formula	symmetry	case	method	workfunction [eV]
Ca4InZn3	I4/mmm, no. 139	(100) slab, 5.2 Å thick	HSE06	3.01